{"compound": "stannite Ag2ZnSnS4", "system": "(110) biaxial strain, ε = +0.5%", "method": "HSE06", "calculated band-gap energy [eV]": 1.38}
{"compound": "Cd3HgSe3Te", "space_group": "P3m1, No. 156", "method": "LDA", "calculated band-gap energy [eV]": 0.00}
{"compound": "MgS", "space_group": "P63mc, No. 186", "method": "GW (G₀W₀@HSE06)", "calculated band-gap energy [eV]": 5.57}
{"compound": "ZnCdHfO4", "space_group": "Amm2", "method": "HSE06", "calculated band-gap energy [eV]": 3.31}
{"compound": "Ti2NbGa", "space_group": "Fm-3m, No. 225", "method": "PBEsol+DMFT", "calculated band-gap energy [eV]": 0.00}
{"compound": "Hf2NbC3", "space_group": "P-3m1", "method": "LAK", "calculated band-gap energy [eV]": 0.00}
{"compound": "Rb5AuI4", "space_group": "I4/mmm, No. 139", "method": "optPBE-vdW", "calculated band-gap energy [eV]": 3.07}
{"compound": "Hf3S2", "space_group": "I4/mmm, No. 139", "method": "r2SCAN", "calculated band-gap energy [eV]": 0.00}